DFT results

| formula | case | theory | remark | Si-29 contact hyperfine constant [MHz] | ²⁹Si dipolar hyperfine coupling T (A∥ = a_iso + 2T) [MHz] |
|---|---|---|---|---|---|
| 4H-silicon carbide | defect pair of O in an interstitial position and a Be dopant on a Si site, 4H polytype, charge -1, spin 1/2, on the quasi-cubic site of Si, about Cs symmetry, nucleus: Si with 4 C at 1.81 to 1.88 Å, 1.81 Å from the atom with the most spin, mean of 2 alike | DD-PBE0 on HSE06 geometries | the isotropic part lacks core polarization | 32.2 | 0.95 |